[rSCAN] BaGaAl in P4/nmm, tetragonal, (100) face, 6.7-Å-thick slab: work function φ = 3.02 eV
[PBEsol] Ru5Ir6Co in Immm, orthorhombic, (001) face, 17.0-Å-thick slab: work function φ = 5.38 eV
[r2SCAN+rVV10] SrNi2Si in Pmmn, orthorhombic, (100) face, 6.0-Å-thick slab: work function φ = 3.42 eV
[PBEsol] Ti2FeCoSb2 in R3m, (11-20) surface, 8.2 Å film: work function φ = 4.25 eV
[r2SCAN+D3(BJ)] Sc2GaSn3 in I41/amd, tetragonal, (101) face, 8.2-Å-thick slab: work function φ = 3.70 eV
[r2SCAN+SOC] Sc6RhAs2 in P-62m, hexagonal, (10-10) face, 6.3-Å-thick slab: work function φ = 3.11 eV
[OFR2] NbSiSe in P4/nmm, tetragonal, 2D form, number of layers: 1 (remark: doubtful): work function φ = 4.50 eV
[LDA] BaMg2Sn2 in P4/nmm, tetragonal, (100) face, 9.7-Å-thick slab: work function φ = 3.67 eV
[HSE06] NiCu4, thin (110)-oriented layer, ~8 Å slab cut parallel to the {210} planes of the cubic parent structure: work function φ = 4.28 eV
[HSE06] Hf4NbC2N3 in Cm, monoclinic, (010) face, 4.5-Å-thick slab: work function φ = 2.47 eV
[LDA] Zr2VTe6, neutral Te-site vacancy (v_Te) (next to 3 Zr) in a sheet, 27-atom supercell (remark: doubtful): work function φ = 4.90 eV
[HSE06] PdAu3Sn6 in P3m1, (11-20) surface, 4.5 Å film: work function φ = 4.46 eV
[HSE06] Pd3Au8 in C2/m, monoclinic, (001) face, 9.9-Å-thick slab: work function φ = 5.09 eV
[PBEsol] L12 ScRh3, (311) face, 3.5-Å-thick slab: work function φ = 4.13 eV
[WC] Ni3Sn-type La3Al, (0001) face, 13.4-Å-thick slab: work function φ = 2.55 eV
[HSEsol] MnNi2 in I41/amd, tetragonal, (001) face, 10.8-Å-thick slab: work function φ = 4.50 eV
[HSE06] Co3Al4 in R-3m, (10-11) surface, 6.8 Å film (remark: doubtful): work function φ = 4.01 eV
[HSEsol] Au5Cu in P-62m, hexagonal, (10-10) face, 4.2-Å-thick slab: work function φ = 5.38 eV
[HSE06] Ca2Pt2Cd in Immm, orthorhombic, (010) face, 5.8-Å-thick slab: work function φ = 3.40 eV
[rVV10] Au2Sb in P63/mmc, hexagonal, (0001) face, 8.6-Å-thick slab: work function φ = 4.86 eV
[HSE06] Hf2Si in I4/mcm, tetragonal, (100) face, 13.0-Å-thick slab: work function φ = 2.75 eV
[LDA] Y3Sc2InN6 in C2/m, (100) surface, 5.0 Å film (remark: doubtful): work function φ = 3.40 eV
[r2SCAN] UNi2As2 in P4/nmm, tetragonal, (100) face, 6.2-Å-thick slab (remark: doubtful): work function φ = 4.28 eV
[HLE17] NiAl2, thin (100)-oriented layer, thickness ≈ 8 Å, indexed as {100} in the underlying tetragonal cell, In substituted for the outermost Al: work function φ = 4.83 eV